Calculated properties

Pb5ZrTi4O15 (space group Cmm2); G0W0 with spin-orbit coupling; calculated band gap Eg 3.58 eV